Mg13Ag2 (P-1, no. 2), substitutional lithium on the silver site (Li_Ag), 1 in 6 / mBEEF (remark: doubtful) / mean density of states in a window of roughly ±0.4 eV centred on EF: 0.335 states/eV per atom
Rb2NaP (P6_3/mmc, no. 194) / DFT-HSE06 / calculated bandgap: 0.8 eV
YRe4Si2 (P4_2/mnm, no. 136) / r2SCAN+D3(BJ) / mean density of states in a window of roughly ±0.4 eV centred on EF: 0.449 states/eV per atom
TaMoFe4 (P-3m1), (10-10) surface, 12.1 Å film / PET-OMat-S (machine-learned potential) / specific surface energy: 2.8 J/m²
ScHfCuGa (F-43m, no. 216) / DFT-PBEsol / calculated bandgap: 0.0 eV
Ta3Nb4Rh (P4/mmm, no. 123) / DFT-HSE06 (remark: doubtful: it includes the strain energy of another functional's geometry) / E_form: -0.2 eV atom⁻¹
Be2SnGeAs4 (I-4), Si substituting for Ge, 1 in 4 / SCAN+rVV10 (remark: doubtful: it includes the strain energy of another functional's geometry) / substitution energy E_sub: -0.2 eV
Ca2Mg3Ga (R-3m, no. 166), substitutional silicon on the gallium site (Si_Ga), 25% Si / DFT-PBEsol / mean density of states in a window of roughly ±0.4 eV centred on EF: 0.620 states/eV per atom
Ba2CaWO6 (C2/m), (010) surface, 8.8 Å film / DFT-r2SCAN / IP: 5.5 eV
LiNbO3-type zinc metatitanate, substitutional bismuth on the titanium site (Bi_Ti), 1 in 8 / SCAN+rVV10 / total spin moment per cell: 1 Bohr magnetons / highest spin magnetic moment among all atomic sites: 0.199 Bohr magnetons
(10-10) Sc6PdSi2 surface (P-62m, no. 189), 12.6 Å film / DFT-r2SCAN / work function φ: 2.9 eV
Ca6PtO8 (Fm-3m, no. 225) / DFT-r2SCAN / median optical transition energy: 8.431 eV
Rb5AuO2Po (P4/mmm), neutral Rb-on-Au antisite, 36-atom cell, from the pure elements / MS1 (remark: doubtful: it includes the strain energy of another functional's geometry) / defect formation enthalpy ΔHf: 1.9 eV
ordered InP0.8Sb0.2 (Cm, no. 8), neutral antimony self-interstitial (Sb_i), 30-atom cell, from the pure elements / MACE-MPA-0 (machine-learned potential) / defect formation enthalpy ΔHf: 2.7 eV
(1 0 0) SnGeSi4 surface (I-4m2, no. 119), 6.0 Å film, hydrogen-capped / DFT-PBEsol / conduction band minimum below the vacuum level: 3.5 eV
WV2IrO8 (Imm2), In substituting for V (site 2 of 2), 1 in 6 / DFT-PBEsol / mean density of states in a window of roughly ±0.4 eV centred on EF: 0.351 states/eV per atom / spin polarisation near the Fermi level: 57.50 % / total spin moment per cell: 5.387 Bohr magnetons / highest spin magnetic moment among all atomic sites: 1.070 Bohr magnetons